We ran optPBE-vdW on the (10-10) surface of Sc3As2S (P-3m1) (13.1 Å film) and found that its calculated bandgap is 0.00 eV. We ran hybrid DFT (HSE06) on the (10-11) surface of AgIn12Bi6 (R-3) (16.2 Å film) and found that its calculated bandgap is 0.00 eV. When the (10-11) surface of BaMg3 (P63/mmc) (8.2 Å film) is calculated with DFT (PBEsol), the calculated bandgap is 0.00 eV. We ran DFT (r2SCAN) on the (10-10) surface of hexagonal NiIn₆Bi₂ intermetallic (P-62m, no. 189) (20.6 Å thick film) and found that its calculated bandgap is 0.00 eV. When a (110)-oriented film of Ni₄Zn intermetallic (approximately 12 Å thick, {210} in cubic notation, with cobalt replacing the outermost nickel) is calculated with hybrid DFT (HSE06), the calculated bandgap is 0.00 eV. We ran TM on tetragonal NiAgCu₂ intermetallic (I4/mmm, no. 139) and found that its calculated bandgap is 0.00 eV. When tetragonal Au₂CuIn intermetallic (I4/mmm, no. 139) is calculated with DFT (r2SCAN), the calculated bandgap is 0.00 eV. We ran hybrid DFT (HSE06) on Ni3GeSi (P-6m2) and found that its calculated bandgap is 0.00 eV. When L12 Mn₃Sb is calculated with PBEsol+DMFT, the calculated bandgap is 0.00 eV. We ran hybrid DFT (HSE06) on the (010) surface of orthorhombic Ni₆GaAl₅ intermetallic (Cmmm, no. 65) (6.1 Å thick film) and found that its calculated bandgap is 0.00 eV. We ran DFT (r2SCAN) on monoclinic strontium platinum indium antimonide (SrPt₂InSb) (P2₁/m, no. 11) and found that its calculated bandgap is 0.00 eV. We ran HISS on a freestanding sheet of monoclinic In₇GaSe₅S₃ (Pm, no. 6) (1-layer) and found that its calculated bandgap is 2.80 eV. When trigonal ZrTi₂Re₈Al intermetallic (P3m1, no. 156) is calculated with LAK, the calculated bandgap is 0.00 eV. We ran hybrid DFT (HSE06) on monoclinic ordered Sc₂Te₀.₇₅Se₂.₂₅ (C2, no. 5) and found that its calculated bandgap is 1.20 eV. When monoclinic lead tin sulfide (Pb₃SnS₄) (C2/m, no. 12) is calculated with hybrid DFT (HSE06), the calculated bandgap is 0.54 eV. When monoclinic tungsten(VI) oxide (Cc, no. 9) is calculated with hybrid DFT (HSE06), the calculated bandgap is 2.36 eV. In experiments on WO3 (phase not stated), the band gap is 2.7 eV (indirect, approximate). We ran HSEsol on the (100) surface of La5PSb4 (I4/mmm) (9.0 Å film) and found that its calculated bandgap is 0.15 eV. We ran MVS on trigonal magnesium cadmium zinc oxide (MgCd₂Zn₃O₆) (P31m, no. 157) and found that its calculated bandgap is 1.38 eV. We ran r²SCAN+SOC on orthorhombic TiRh₂Sn intermetallic (Immm, no. 71) and found that its calculated bandgap is 0.00 eV. When the (11-20) surface of rhombohedral magnesium bismuth oxide (MgBiO₃) (R-3, no. 148) (11.1 Å thick film) is calculated with hybrid DFT (HSE06), the calculated bandgap is 2.35 eV. When the (100) surface of tetragonal niobium tetratelluride (P4/mcc, no. 124) (6.5 Å thick film) is calculated with hybrid DFT (HSE06), the calculated bandgap is 0.00 eV. In the lab, bulk NbTe4 (P4/mcc) shows a band gap of 0 eV (metallic, no gap). We ran hybrid DFT (HSE06) on monoclinic PbSi₈C (Cm, no. 8) and found that its calculated bandgap is 0.00 eV. We ran mBEEF on the (110) surface of tetragonal RhPt₅Pd₄ intermetallic (P4/mmm, no. 123) (7.8 Å thick film) and found that its calculated bandgap is 0.00 eV. We ran hybrid DFT (HSE06) on rhombohedral Ta₂VMo₃ intermetallic (R-3m, no. 166) and found that its calculated bandgap is 0.00 eV. When BaSrHfS4 (Cmmm) is calculated with HISS, the calculated bandgap is 1.92 eV. We ran hybrid DFT (HSE06) on orthorhombic scandium indium fluoride (Sc₂InF₇) (Cmmm, no. 65) and found that its calculated bandgap is 4.83 eV. When monoclinic ordered Hf₀.₅Zr₀.₅S₃ (Pm, no. 6) is calculated with DD-PBE0, the calculated bandgap is 1.88 eV. We ran HSE06+D3 on a freestanding sheet of monoclinic silicon ditelluride (P2₁/c, no. 14) (2-layer slab) and found that its calculated bandgap is 1.93 eV. When Hf6Te7Se5 (Pm) is calculated with rev-vdW-DF2, the calculated bandgap is 0.00 eV. We ran hybrid DFT (HSE06) on monoclinic gallium tantalum niobium oxide (Ga₄Ta₃NbO₁₆) (C2, no. 5) and found that its calculated bandgap is 4.99 eV. When trigonal ruthenium arsenide (Ru₃As₂) (P-3m1, no. 164) is calculated with DFT (PBEsol), the calculated bandgap is 0.00 eV. We ran HISS on the (100) surface of monoclinic FePd₆Zn₅ intermetallic (C2/m, no. 12) (6.5 Å thick film) and found that its calculated bandgap is 0.00 eV.